- Pt(111) on a LaAlO3(10−14) (rhombohedral perovskite type) substrate: r2SCAN+rVV10 (remark: this method failed a lab check: a work of adhesion's change between two substrates) work of separation 1.36 J/m², work of adhesion (at most twice the metal's surface energy) 1.36 J/m², contact angle 111 degrees
- Pnma Sr2Sn(100) on I-42d CuGaSe2(103): r2SCAN+rVV10 work of separation 1.57 J/m², shortest distance across 2.65 Å, interface dipole -2.97 eV